Computed values

[optB88-vdW//rev-vdW-DF2] the reaction Ru(C2H5)Cp(CO)2* → Ru(C2H5)Cp(CO)* + CO* on Ru(10-15) precovered with 8.9 O per nm², 1.69 nm² cell (remark: the same calculation in rev-vdW-DF2 missed its lab check on clean surfaces' barriers; the layer has a lower arrangement that the search missed; the barrier may be too high, as the path starts above the reactants' lowest state; the layer rearranges into a higher form than its reference, and a lower one may exist; the search may have missed a lower arrangement of the layer): energy of the transition state relative to the gas-phase reactant = -1.43 eV